Simulation summary

We ran r²SCAN on tetragonal TlAgHgF6 (space group #102) and found that its ε′(633 nm) is 3.3 and its imaginary part of the dielectric function at 633 nm is 0.87. When hexagonal Zr6Sn2Si (space group #189) is calculated with r²SCAN, the ε′(633 nm) is -4.7 and the imaginary part of the dielectric function at 633 nm is 19. We ran r²SCAN on orthorhombic Sr3Ge2Si2 (space group #71) and found that its ε′(633 nm) is 5.2 and its imaginary part of the dielectric function at 633 nm is 5.5. When monoclinic Ca5Au5Zn2 (space group #12) is calculated with r²SCAN, the ε′(633 nm) is -8.0 and the imaginary part of the dielectric function at 633 nm is 8.4.